{"formula": "N5 Nb1 Zr4", "sg": "R-3m", "xc": "r2SCAN", "density [g/cm³]": 7.439, "mean distance to the nearest neighbour [Å]": 2.269, "lattice constant a [Å]": 3.222, "lattice constant c [Å]": 39.32, "mean distance from the Zr site to its 6 nearest neighbours [Å]": 2.283}
{"formula": "2H-elemental silver", "case": "biaxially strained by -2.4% in the (0001) plane", "xc": "PET-OMAD-S (machine-learned potential)", "energy relative to the unstrained cell [meV/atom]": 15.21, "mean in-plane stress, positive in tension [GPa]": -6.292}
{"formula": "rock-salt titanium mononitride", "case": "biaxially strained by +1.5% in the (001) plane", "xc": "MEAM (force field)", "energy relative to the unstrained cell [meV/atom]": 8.809, "mean in-plane stress, positive in tension [GPa]": 9.453}
{"formula": "lithium oxychloride (Li3OCl)", "sg": "Pm-3m", "xc": "r2SCAN", "energy of formation [eV/atom]": -2.0}
{"formula": "Al1 B1 Ba1 F2 O3", "sg": "P-62c", "case": "uniaxially strained by -1.5% along [0001]", "xc": "PBEsol", "remark": "doubtful", "hole mass (harmonic mean over directions) [m_e]": 4.914}
{"formula": "AuCuSn2", "sg": "P-3m1", "xc": "MS2", "density of states within about 0.4 eV of the Fermi level [states/eV per atom]": 0.322}
{"formula": "Ga1 In1 S3", "sg": "R3c", "case": "biaxially strained by -1.5% in the (0001) plane", "xc": "PBEsol", "lowest optical phonon at the zone centre (negative if imaginary) [cm⁻¹]": 63.82}
{"formula": "In5GaPAs5", "sg": "P3m1", "case": "-0.75% biaxial strain in the (0001) plane", "xc": "PET-OMat-S+D3(BJ) (machine-learned potential)", "energy relative to the unstrained cell [meV/atom]": 1.136, "mean in-plane stress, positive in tension [GPa]": -0.899}